Simulation summary

VS3O9 (space group Cc, monoclinic) was studied in r2SCAN+U, where its main component V_zz of the EFG tensor at V equals 2.46 ×10²¹ V/m², its asymmetry parameter η of the V EFG tensor equals 0.62, its magnitude of the V quadrupole coupling constant equals 3.10 MHz and its highest nuclear quadrupole resonance frequency of vanadium equals 0.637 MHz.

Within r2SCAN+rVV10, NiNb2Se6 (space group C2/m, monoclinic) is found to have a main component V_zz of the EFG tensor at Ni of -8.81 ×10²¹ V/m², an asymmetry parameter η of the Ni EFG tensor of 0.20, a magnitude of the Ni quadrupole coupling constant of 34.5 MHz, a highest nuclear quadrupole resonance frequency of nickel of 17.4 MHz, a main component V_zz of the EFG tensor at Nb of 3.57 ×10²¹ V/m² and an asymmetry parameter η of the Nb EFG tensor of 0.71.

Within r²SCAN, TaLiTeO6 (space group R3, rhombohedral) is found to have a main component V_zz of the EFG tensor at Li of 0.133 ×10²¹ V/m², an asymmetry parameter η of the Li EFG tensor of 0.00, a magnitude of the Li quadrupole coupling constant of 0.129 MHz, a highest nuclear quadrupole resonance frequency of lithium of 0.064 MHz, a main component V_zz of the EFG tensor at Ta of -0.101 ×10²¹ V/m² and an asymmetry parameter η of the Ta EFG tensor of 0.00.

Within r²SCAN, Rh3ScB2 (space group P6/mmm, hexagonal) is found to have a main component V_zz of the EFG tensor at B of 0.03 ×10²¹ V/m².

Within r²SCAN, RuLaCa2O6 (space group Pc, monoclinic) is found to have a main component V_zz of the EFG tensor at La of -12.9 ×10²¹ V/m², an asymmetry parameter η of the La EFG tensor of 0.31, a magnitude of the La quadrupole coupling constant of 64.2 MHz, a highest nuclear quadrupole resonance frequency of lanthanum of 13.6 MHz, a main component V_zz of the EFG tensor at Ru of -1.71 ×10²¹ V/m² and an asymmetry parameter η of the Ru EFG tensor of 0.56.

Within r²SCAN, CsPrMo2O8 (space group Pccm) is found to have a main component V_zz of the EFG tensor at Cs of 5.78 ×10²¹ V/m², an asymmetry parameter η of the Cs EFG tensor of 0.61, a magnitude of the Cs quadrupole coupling constant of 0.479 MHz, a highest nuclear quadrupole resonance frequency of cesium of 0.099 MHz, a main component V_zz of the EFG tensor at Mo of -7.15 ×10²¹ V/m² and an asymmetry parameter η of the Mo EFG tensor of 0.33.

Na3Ca2TcO6 (space group C2/m) was studied in r²SCAN, where its main component V_zz of the EFG tensor at Ca equals 2.66 ×10²¹ V/m², its asymmetry parameter η of the Ca EFG tensor equals 0.19, its magnitude of the Ca quadrupole coupling constant equals 2.62 MHz, its highest nuclear quadrupole resonance frequency of calcium equals 0.560 MHz, its main component V_zz of the EFG tensor at Tc equals -9.70 ×10²¹ V/m² and its asymmetry parameter η of the Tc EFG tensor equals 0.30.

CrNa3Rb3Br8 (space group C2/m, monoclinic) was studied in r2SCAN+U+rVV10, where its main component V_zz of the EFG tensor at Cr equals -7.12 ×10²¹ V/m², its asymmetry parameter η of the Cr EFG tensor equals 0.05, its magnitude of the Cr quadrupole coupling constant equals 25.8 MHz and its highest nuclear quadrupole resonance frequency of chromium equals 12.9 MHz.

Al2Rh (space group Fd-3m, cubic) was studied in r²SCAN, where its main component V_zz of the EFG tensor at Rh equals -1.94 ×10²¹ V/m² and its asymmetry parameter η of the Rh EFG tensor equals 0.00.

Sn4Co (space group Ccce, orthorhombic) was studied in r²SCAN, where its main component V_zz of the EFG tensor at Co equals 1.46 ×10²¹ V/m², its asymmetry parameter η of the Co EFG tensor equals 0.11, its magnitude of the Co quadrupole coupling constant equals 14.8 MHz, its highest nuclear quadrupole resonance frequency of cobalt equals 3.16 MHz, its main component V_zz of the EFG tensor at Sn equals 13.4 ×10²¹ V/m² and its asymmetry parameter η of the Sn EFG tensor equals 0.66.

CdS2O6F2 (cadmium fluorosulfate) (space group P-3, trigonal) was studied in r2SCAN+rVV10, where its main component V_zz of the EFG tensor at O equals 13.5 ×10²¹ V/m², its asymmetry parameter η of the O EFG tensor equals 0.17, its magnitude of the O quadrupole coupling constant equals 8.38 MHz, its highest nuclear quadrupole resonance frequency of oxygen equals 2.50 MHz, its main component V_zz of the EFG tensor at F equals 24.6 ×10²¹ V/m² and its asymmetry parameter η of the F EFG tensor equals 0.00.

Sn3GaNi4Y2 (space group P-4m2, tetragonal) was studied in r²SCAN, where its main component V_zz of the EFG tensor at Y equals 2.22 ×10²¹ V/m², its asymmetry parameter η of the Y EFG tensor equals 0.32, its main component V_zz of the EFG tensor at Ga equals -3.78 ×10²¹ V/m², its asymmetry parameter η of the Ga EFG tensor equals 0.00, its magnitude of the Ga quadrupole coupling constant equals 15.6 MHz and its highest nuclear quadrupole resonance frequency of gallium equals 7.81 MHz.

Within r2SCAN+rVV10, C4H7InO5 (space group Cmcm, orthorhombic) is found to have a main component V_zz of the EFG tensor at In of -7.54 ×10²¹ V/m², an asymmetry parameter η of the In EFG tensor of 0.18, a magnitude of the In quadrupole coupling constant of 141 MHz and a highest nuclear quadrupole resonance frequency of indium of 23.4 MHz.

Within r²SCAN, RhTi2 (space group Cmcm, orthorhombic) is found to have a main component V_zz of the EFG tensor at Rh of 4.43 ×10²¹ V/m² and an asymmetry parameter η of the Rh EFG tensor of 0.12.

Within r²SCAN, BaTiS3 (barium titanium trisulfide) (space group Pnma, orthorhombic) is found to have a main component V_zz of the EFG tensor at Ba of -2.62 ×10²¹ V/m², an asymmetry parameter η of the Ba EFG tensor of 0.36, a magnitude of the Ba quadrupole coupling constant of 14.9 MHz, a highest nuclear quadrupole resonance frequency of barium of 7.62 MHz, a main component V_zz of the EFG tensor at Ti of 0.28 ×10²¹ V/m² and an asymmetry parameter η of the Ti EFG tensor of 0.66.

Within r2SCAN+rVV10, TlSrGeCl5 (space group C2/c) is found to have a main component V_zz of the EFG tensor at Tl of 7.85 ×10²¹ V/m², an asymmetry parameter η of the Tl EFG tensor of 0.68, a main component V_zz of the EFG tensor at Sr of 6.04 ×10²¹ V/m², an asymmetry parameter η of the Sr EFG tensor of 0.78, a magnitude of the Sr quadrupole coupling constant of 44.5 MHz and a highest nuclear quadrupole resonance frequency of strontium of 7.05 MHz.

Au2Rb2P2S6 (space group C2/m, monoclinic) was studied in r2SCAN+rVV10, where its main component V_zz of the EFG tensor at Rb equals -1.56 ×10²¹ V/m², its asymmetry parameter η of the Rb EFG tensor equals 0.78, its magnitude of the Rb quadrupole coupling constant equals 5.03 MHz, its highest nuclear quadrupole resonance frequency of rubidium equals 2.76 MHz, its main component V_zz of the EFG tensor at P equals -2.07 ×10²¹ V/m² and its asymmetry parameter η of the P EFG tensor equals 0.37.

AgNdBaS3 (space group Cmcm, orthorhombic) was studied in r2SCAN+rVV10, where its main component V_zz of the EFG tensor at Ag equals 2.90 ×10²¹ V/m², its asymmetry parameter η of the Ag EFG tensor equals 0.90, its main component V_zz of the EFG tensor at Ba equals -1.72 ×10²¹ V/m², its asymmetry parameter η of the Ba EFG tensor equals 0.58, its magnitude of the Ba quadrupole coupling constant equals 9.82 MHz and its highest nuclear quadrupole resonance frequency of barium equals 5.18 MHz.

Within r2SCAN+rVV10, AlIn2AsSe3 (space group Cm, monoclinic) is found to have a main component V_zz of the EFG tensor at Al of -1.78 ×10²¹ V/m², an asymmetry parameter η of the Al EFG tensor of 0.87, a magnitude of the Al quadrupole coupling constant of 6.32 MHz, a highest nuclear quadrupole resonance frequency of aluminum of 1.71 MHz, a main component V_zz of the EFG tensor at As of 7.88 ×10²¹ V/m² and an asymmetry parameter η of the As EFG tensor of 0.71.

Within r2SCAN+U, CsAcCoO4 (space group P21/m) is found to have a main component V_zz of the EFG tensor at Cs of 4.76 ×10²¹ V/m², an asymmetry parameter η of the Cs EFG tensor of 0.33, a magnitude of the Cs quadrupole coupling constant of 0.395 MHz, a highest nuclear quadrupole resonance frequency of cesium of 0.084 MHz, a main component V_zz of the EFG tensor at Co of -5.73 ×10²¹ V/m² and an asymmetry parameter η of the Co EFG tensor of 0.16.

Within r²SCAN, Ti4NbNi4P4 (space group I4/m) is found to have a main component V_zz of the EFG tensor at Ti of -2.41 ×10²¹ V/m², an asymmetry parameter η of the Ti EFG tensor of 0.06, a magnitude of the Ti quadrupole coupling constant of 14.4 MHz, a highest nuclear quadrupole resonance frequency of titanium of 3.08 MHz, a main component V_zz of the EFG tensor at Nb of -1.62 ×10²¹ V/m² and an asymmetry parameter η of the Nb EFG tensor of 0.00.

PdGeSb (space group P21/c, monoclinic) was studied in r²SCAN, where its main component V_zz of the EFG tensor at Pd equals 2.57 ×10²¹ V/m², its asymmetry parameter η of the Pd EFG tensor equals 0.67, its magnitude of the Pd quadrupole coupling constant equals 41.1 MHz, its highest nuclear quadrupole resonance frequency of palladium equals 11.5 MHz, its main component V_zz of the EFG tensor at Ge equals 12.3 ×10²¹ V/m² and its asymmetry parameter η of the Ge EFG tensor equals 0.80.

BaCu2CdF8 (space group I422) was studied in r2SCAN+U, where its main component V_zz of the EFG tensor at Ba equals 12.4 ×10²¹ V/m², its asymmetry parameter η of the Ba EFG tensor equals 0.00, its magnitude of the Ba quadrupole coupling constant equals 71.0 MHz, its highest nuclear quadrupole resonance frequency of barium equals 35.5 MHz, its main component V_zz of the EFG tensor at Cu equals -15.3 ×10²¹ V/m² and its asymmetry parameter η of the Cu EFG tensor equals 0.05.

Within r2SCAN+U, NaGe2VO6 (space group C2/c) is found to have a main component V_zz of the EFG tensor at Na of 0.93 ×10²¹ V/m², an asymmetry parameter η of the Na EFG tensor of 0.24, a magnitude of the Na quadrupole coupling constant of 2.33 MHz, a highest nuclear quadrupole resonance frequency of sodium of 1.18 MHz, a main component V_zz of the EFG tensor at Ge of -6.98 ×10²¹ V/m² and an asymmetry parameter η of the Ge EFG tensor of 0.26.